First-principles data

AgHg2AlSe4 (I-42m) by DFT-r2SCAN => formation energy -0.5 eV per atom